PdPtGe2S8 (C2/m, #12); r2SCAN+D3(BJ); energy of mixing from PdGeS4 and PtGeS4 in the P2/m structure: -0.081 meV/atom